First-principles data

[r2SCAN] zirconium in P6₃/mmc, #194, Mnᵢ migration (remark: this method missed its lab check): highest saddle-point energy relative to the substitutional solute = 1.80 eV